Simulation summary

* tetragonal Sc<sub>2</sub>OSe (P4/mmm): PBE net moment 0.00 μB per atom